Computed values

Q: What does r2SCAN shifted to the HSE06 gap give for Tl<sub>2</sub>BaTiF<sub>8</sub> [P2/m, No. 10]?
A: The photon energy at which the direct absorption coefficient reaches 1 μm⁻¹ is 4.27 eV, the calculated optical absorption onset relative to E<sub>g</sub> is 0.22 eV, the photon energy at which the direct absorption coefficient reaches 10 μm⁻¹ is 4.56 eV, the α at 589 nm (direct transitions only) is 0.00 per μm and the photovoltaic efficiency limit of a 0.5 μm film from direct optical transitions is 0.0 %.

Q: What does r2SCAN+U shifted to the HSE06 gap give for Fr<sub>3</sub>MoF<sub>8</sub> [I-42m, No. 121]?
A: The photon energy at which the direct absorption coefficient reaches 1 μm⁻¹ is 6.14 eV, the calculated optical absorption onset relative to E<sub>g</sub> is 2.51 eV, the photon energy at which the direct absorption coefficient reaches 10 μm⁻¹ is 6.76 eV, the α at 589 nm (direct transitions only) is 0.00 per μm and the photovoltaic efficiency limit of a 0.5 μm film from direct optical transitions is 0.0 %.

Q: What does r2SCAN+rVV10 shifted to the HSE06 gap give for Mg4MnTe5 [I-4]?
A: The photon energy at which the direct absorption coefficient reaches 1 μm⁻¹ is 3.44 eV, the calculated optical absorption onset relative to E<sub>g</sub> is 0.16 eV, the photon energy at which the direct absorption coefficient reaches 10 μm⁻¹ is 4.12 eV, the α at 589 nm (direct transitions only) is 0.00 per μm and the photovoltaic efficiency limit of a 0.5 μm film from direct optical transitions is 1.7 %.

Task: estimate the r2SCAN shifted to the HSE06 gap result for ScAmO<sub>3</sub> [Pnma, No. 62].
Answer: photon energy at which the direct absorption coefficient reaches 1 μm⁻¹ 2.97 eV, calculated optical absorption onset relative to E<sub>g</sub> 0.10 eV, photon energy at which the direct absorption coefficient reaches 10 μm⁻¹ 3.08 eV, α at 589 nm (direct transitions only) 0.00 per μm and photovoltaic efficiency limit of a 0.5 μm film from direct optical transitions 4.9 %

Q: What does r2SCAN+U+rVV10 shifted to the HSE06 gap give for Cs<sub>2</sub>AgCrCl<sub>6</sub> [P-3m1, No. 164]?
A: The photon energy at which the direct absorption coefficient reaches 1 μm⁻¹ is 3.18 eV, the calculated optical absorption onset relative to E<sub>g</sub> is 0.07 eV, the photon energy at which the direct absorption coefficient reaches 10 μm⁻¹ is 4.50 eV, the α at 589 nm (direct transitions only) is 0.00 per μm and the photovoltaic efficiency limit of a 0.5 μm film from direct optical transitions is 1.9 %.

Q: What does r2SCAN shifted to the HSE06 gap give for K2Cr2SnS6 [C2/m]?
A: The photon energy at which the direct absorption coefficient reaches 1 μm⁻¹ is 2.80 eV, the calculated optical absorption onset relative to E<sub>g</sub> is 0.19 eV, the photon energy at which the direct absorption coefficient reaches 10 μm⁻¹ is 3.03 eV, the α at 589 nm (direct transitions only) is 0.00 per μm and the photovoltaic efficiency limit of a 0.5 μm film from direct optical transitions is 6.4 %.

Task: estimate the r2SCAN shifted to the HSE06 gap+SOC result for K<sub>3</sub>IF<sub>8</sub> [I4/mmm, No. 139].
Answer: photon energy at which the direct absorption coefficient reaches 1 μm⁻¹ 5.08 eV, calculated optical absorption onset relative to E<sub>g</sub> 0.12 eV, photon energy at which the direct absorption coefficient reaches 10 μm⁻¹ 5.08 eV, α at 589 nm (direct transitions only) 0.00 per μm and photovoltaic efficiency limit of a 0.5 μm film from direct optical transitions 0.0 %

Q: What does r2SCAN+rVV10 shifted to the HSE06 gap give for cotunnite-type SnCl<sub>2</sub>?
A: The photon energy at which the direct absorption coefficient reaches 1 μm⁻¹ is 4.16 eV, the calculated optical absorption onset relative to E<sub>g</sub> is 0.26 eV, the photon energy at which the direct absorption coefficient reaches 10 μm⁻¹ is 4.40 eV, the α at 589 nm (direct transitions only) is 0.00 per μm and the photovoltaic efficiency limit of a 0.5 μm film from direct optical transitions is 0.0 %.

Q: What does r2SCAN+U shifted to the HSE06 gap give for SrWF<sub>5</sub> [C2/c, No. 15]?
A: The photon energy at which the direct absorption coefficient reaches 1 μm⁻¹ is 4.78 eV, the calculated optical absorption onset relative to E<sub>g</sub> is 1.63 eV, the photon energy at which the direct absorption coefficient reaches 10 μm⁻¹ is 8.13 eV, the α at 589 nm (direct transitions only) is 0.00 per μm and the photovoltaic efficiency limit of a 0.5 μm film from direct optical transitions is 0.0 %.

Task: estimate the r2SCAN shifted to the HSE06 gap result for tetragonal Lu<sub>2</sub>Ge<sub>2</sub>O<sub>7</sub>.
Answer: photon energy at which the direct absorption coefficient reaches 1 μm⁻¹ 5.70 eV, calculated optical absorption onset relative to E<sub>g</sub> 0.05 eV, photon energy at which the direct absorption coefficient reaches 10 μm⁻¹ 6.63 eV, α at 589 nm (direct transitions only) 0.00 per μm and photovoltaic efficiency limit of a 0.5 μm film from direct optical transitions 0.0 %

Q: What does r2SCAN shifted to the HSE06 gap+SOC give for LuBi<sub>3</sub>O<sub>6</sub> [R-3, No. 148]?
A: The photon energy at which the direct absorption coefficient reaches 1 μm⁻¹ is 3.25 eV, the calculated optical absorption onset relative to E<sub>g</sub> is 0.05 eV, the photon energy at which the direct absorption coefficient reaches 10 μm⁻¹ is 3.57 eV, the α at 589 nm (direct transitions only) is 0.00 per μm and the photovoltaic efficiency limit of a 0.5 μm film from direct optical transitions is 2.5 %.

Q: What does r2SCAN shifted to the HSE06 gap give for RbPrHP3O10 [P-1] (remark: 4f levels left out)?
A: The photon energy at which the direct absorption coefficient reaches 1 μm⁻¹ is 7.84 eV, the calculated optical absorption onset relative to E<sub>g</sub> is 0.49 eV, the photon energy at which the direct absorption coefficient reaches 10 μm⁻¹ is 8.32 eV, the α at 589 nm (direct transitions only) is 0.00 per μm and the photovoltaic efficiency limit of a 0.5 μm film from direct optical transitions is 0.0 %.

Q: What does r2SCAN shifted to the HSE06 gap give for RbThReN<sub>4</sub> [P2<sub>1</sub>/m, No. 11]?
A: The photon energy at which the direct absorption coefficient reaches 1 μm⁻¹ is 3.59 eV, the calculated optical absorption onset relative to E<sub>g</sub> is 0.18 eV, the photon energy at which the direct absorption coefficient reaches 10 μm⁻¹ is 3.74 eV, the α at 589 nm (direct transitions only) is 0.00 per μm and the photovoltaic efficiency limit of a 0.5 μm film from direct optical transitions is 0.9 %.

Task: estimate the r2SCAN shifted to the HSE06 gap result for Sr<sub>2</sub>AtO<sub>6</sub>H [P1, No. 1].
Answer: photon energy at which the direct absorption coefficient reaches 1 μm⁻¹ 3.08 eV, calculated optical absorption onset relative to E<sub>g</sub> 0.18 eV, photon energy at which the direct absorption coefficient reaches 10 μm⁻¹ 3.56 eV, α at 589 nm (direct transitions only) 0.00 per μm and photovoltaic efficiency limit of a 0.5 μm film from direct optical transitions 3.6 %

Task: estimate the r2SCAN shifted to the HSE06 gap result for Nb<sub>2</sub>O<sub>2</sub>(Se<sub>2</sub>O<sub>5</sub>)(SeO<sub>3</sub>)<sub>2</sub> [Pc, No. 7].
Answer: photon energy at which the direct absorption coefficient reaches 1 μm⁻¹ 4.06 eV, calculated optical absorption onset relative to E<sub>g</sub> 0.34 eV, photon energy at which the direct absorption coefficient reaches 10 μm⁻¹ 4.88 eV, α at 589 nm (direct transitions only) 0.00 per μm and photovoltaic efficiency limit of a 0.5 μm film from direct optical transitions 0.0 %

Q: What does r2SCAN+rVV10 shifted to the HSE06 gap give for C<sub>16</sub>H<sub>13</sub>N<sub>3</sub>O [Pc, No. 7]?
A: The photon energy at which the direct absorption coefficient reaches 1 μm⁻¹ is 3.46 eV, the calculated optical absorption onset relative to E<sub>g</sub> is 0.04 eV, the photon energy at which the direct absorption coefficient reaches 10 μm⁻¹ is 3.70 eV, the α at 589 nm (direct transitions only) is 0.00 per μm and the photovoltaic efficiency limit of a 0.5 μm film from direct optical transitions is 1.4 %.

Task: estimate the r2SCAN+rVV10 shifted to the HSE06 gap result for EuCl2·2H2O [C2/c].
Answer: photon energy at which the direct absorption coefficient reaches 1 μm⁻¹ 4.20 eV, calculated optical absorption onset relative to E<sub>g</sub> 0.71 eV, photon energy at which the direct absorption coefficient reaches 10 μm⁻¹ 4.42 eV, α at 589 nm (direct transitions only) 0.00 per μm and photovoltaic efficiency limit of a 0.5 μm film from direct optical transitions 0.1 %

Task: estimate the r2SCAN+rVV10 shifted to the HSE06 gap result for Na2AgCaBr5 [Cmc21].
Answer: photon energy at which the direct absorption coefficient reaches 1 μm⁻¹ 4.27 eV, calculated optical absorption onset relative to E<sub>g</sub> 0.17 eV, photon energy at which the direct absorption coefficient reaches 10 μm⁻¹ 5.42 eV, α at 589 nm (direct transitions only) 0.00 per μm and photovoltaic efficiency limit of a 0.5 μm film from direct optical transitions 0.0 %

Q: What does r2SCAN shifted to the HSE06 gap give for YBiWO6 [P-31c]?
A: The photon energy at which the direct absorption coefficient reaches 1 μm⁻¹ is 3.33 eV, the calculated optical absorption onset relative to E<sub>g</sub> is 0.73 eV, the photon energy at which the direct absorption coefficient reaches 10 μm⁻¹ is 3.78 eV, the α at 589 nm (direct transitions only) is 0.00 per μm and the photovoltaic efficiency limit of a 0.5 μm film from direct optical transitions is 1.5 %.

Task: estimate the r2SCAN shifted to the HSE06 gap result for Na2GaRhO4 [P2/m].
Answer: photon energy at which the direct absorption coefficient reaches 1 μm⁻¹ 3.92 eV, calculated optical absorption onset relative to E<sub>g</sub> 0.54 eV, photon energy at which the direct absorption coefficient reaches 10 μm⁻¹ 4.20 eV, α at 589 nm (direct transitions only) 0.00 per μm and photovoltaic efficiency limit of a 0.5 μm film from direct optical transitions 0.1 %

Q: What does r2SCAN+rVV10 shifted to the HSE06 gap give for C<sub>24</sub>H<sub>40</sub>N<sub>2</sub>O<sub>12</sub> [P-1, No. 2]?
A: The photon energy at which the direct absorption coefficient reaches 1 μm⁻¹ is 4.53 eV, the calculated optical absorption onset relative to E<sub>g</sub> is 1.30 eV, the photon energy at which the direct absorption coefficient reaches 10 μm⁻¹ is 5.02 eV, the α at 589 nm (direct transitions only) is 0.00 per μm and the photovoltaic efficiency limit of a 0.5 μm film from direct optical transitions is 0.1 %.

Task: estimate the r2SCAN+rVV10 shifted to the HSE06 gap result for RbGdHgS<sub>3</sub> [Cmcm, No. 63].
Answer: photon energy at which the direct absorption coefficient reaches 1 μm⁻¹ 2.97 eV, calculated optical absorption onset relative to E<sub>g</sub> 0.04 eV, photon energy at which the direct absorption coefficient reaches 10 μm⁻¹ 3.72 eV, α at 589 nm (direct transitions only) 0.00 per μm and photovoltaic efficiency limit of a 0.5 μm film from direct optical transitions 4.8 %

Task: estimate the r2SCAN shifted to the HSE06 gap+SOC result for K<sub>2</sub>UO<sub>2</sub>F<sub>4</sub> [C2/m, No. 12].
Answer: photon energy at which the direct absorption coefficient reaches 1 μm⁻¹ 5.88 eV, calculated optical absorption onset relative to E<sub>g</sub> 1.10 eV, photon energy at which the direct absorption coefficient reaches 10 μm⁻¹ 6.41 eV, α at 589 nm (direct transitions only) 0.00 per μm and photovoltaic efficiency limit of a 0.5 μm film from direct optical transitions 0.0 %

Q: What does r2SCAN+U shifted to the HSE06 gap give for BiFe(SeO<sub>3</sub>)<sub>3</sub> [P2<sub>1</sub>2<sub>1</sub>2<sub>1</sub>, No. 19]?
A: The photon energy at which the direct absorption coefficient reaches 1 μm⁻¹ is 3.64 eV, the calculated optical absorption onset relative to E<sub>g</sub> is 0.06 eV, the photon energy at which the direct absorption coefficient reaches 10 μm⁻¹ is 3.80 eV, the α at 589 nm (direct transitions only) is 0.00 per μm and the photovoltaic efficiency limit of a 0.5 μm film from direct optical transitions is 0.7 %.

Task: estimate the r2SCAN shifted to the HSE06 gap result for SrCu<sub>2</sub>(TeO<sub>3</sub>)<sub>2</sub>Cl<sub>2</sub> [P2<sub>1</sub>, No. 4].
Answer: photon energy at which the direct absorption coefficient reaches 1 μm⁻¹ 3.39 eV, calculated optical absorption onset relative to E<sub>g</sub> 0.00 eV, photon energy at which the direct absorption coefficient reaches 10 μm⁻¹ 3.69 eV, α at 589 nm (direct transitions only) 0.00 per μm and photovoltaic efficiency limit of a 0.5 μm film from direct optical transitions 1.7 %

Task: estimate the r2SCAN shifted to the HSE06 gap result for In(SeO<sub>4</sub>)F [C2/m, No. 12].
Answer: photon energy at which the direct absorption coefficient reaches 1 μm⁻¹ 5.47 eV, calculated optical absorption onset relative to E<sub>g</sub> 0.88 eV, photon energy at which the direct absorption coefficient reaches 10 μm⁻¹ 5.92 eV, α at 589 nm (direct transitions only) 0.00 per μm and photovoltaic efficiency limit of a 0.5 μm film from direct optical transitions 0.0 %

Q: What does r2SCAN+rVV10 shifted to the HSE06 gap give for C<sub>14</sub>H<sub>16</sub>ClNO<sub>2</sub> [P2<sub>1</sub>, No. 4]?
A: The photon energy at which the direct absorption coefficient reaches 1 μm⁻¹ is 5.37 eV, the calculated optical absorption onset relative to E<sub>g</sub> is 0.04 eV, the photon energy at which the direct absorption coefficient reaches 10 μm⁻¹ is 5.40 eV, the α at 589 nm (direct transitions only) is 0.00 per μm and the photovoltaic efficiency limit of a 0.5 μm film from direct optical transitions is 0.0 %.

Task: estimate the r2SCAN shifted to the HSE06 gap result for La<sub>2</sub>O<sub>2</sub>(CN<sub>2</sub>) [P-3m1, No. 164].
Answer: photon energy at which the direct absorption coefficient reaches 1 μm⁻¹ 5.22 eV, calculated optical absorption onset relative to E<sub>g</sub> 0.15 eV, photon energy at which the direct absorption coefficient reaches 10 μm⁻¹ 5.42 eV, α at 589 nm (direct transitions only) 0.00 per μm and photovoltaic efficiency limit of a 0.5 μm film from direct optical transitions 0.0 %

Q: What does r2SCAN+rVV10 shifted to the HSE06 gap give for C<sub>8</sub>H<sub>7</sub>NO<sub>6</sub> [P2<sub>1</sub>/m, No. 11]?
A: The photon energy at which the direct absorption coefficient reaches 1 μm⁻¹ is 4.48 eV, the calculated optical absorption onset relative to E<sub>g</sub> is 0.24 eV, the photon energy at which the direct absorption coefficient reaches 10 μm⁻¹ is 5.27 eV, the α at 589 nm (direct transitions only) is 0.00 per μm and the photovoltaic efficiency limit of a 0.5 μm film from direct optical transitions is 0.0 %.

Q: What does r2SCAN+rVV10 shifted to the HSE06 gap give for C20H28N4NiO14 [P-1]?
A: The photon energy at which the direct absorption coefficient reaches 1 μm⁻¹ is 4.25 eV, the calculated optical absorption onset relative to E<sub>g</sub> is 0.01 eV, the photon energy at which the direct absorption coefficient reaches 10 μm⁻¹ is 4.99 eV, the α at 589 nm (direct transitions only) is 0.00 per μm and the photovoltaic efficiency limit of a 0.5 μm film from direct optical transitions is 0.0 %.

Q: What does r2SCAN shifted to the HSE06 gap give for Sr2GdSbO6 [P21/c]?
A: The photon energy at which the direct absorption coefficient reaches 1 μm⁻¹ is 5.86 eV, the calculated optical absorption onset relative to E<sub>g</sub> is 0.25 eV, the photon energy at which the direct absorption coefficient reaches 10 μm⁻¹ is 6.16 eV, the α at 589 nm (direct transitions only) is 0.00 per μm and the photovoltaic efficiency limit of a 0.5 μm film from direct optical transitions is 0.0 %.

Q: What does r2SCAN+rVV10 shifted to the HSE06 gap give for (H<sub>3</sub>O)<sub>2</sub>HfF<sub>6</sub> [P-3m1, No. 164]?
A: The photon energy at which the direct absorption coefficient reaches 1 μm⁻¹ is 9.78 eV, the calculated optical absorption onset relative to E<sub>g</sub> is 0.36 eV, the photon energy at which the direct absorption coefficient reaches 10 μm⁻¹ is 10.23 eV, the α at 589 nm (direct transitions only) is 0.00 per μm and the photovoltaic efficiency limit of a 0.5 μm film from direct optical transitions is 0.0 %.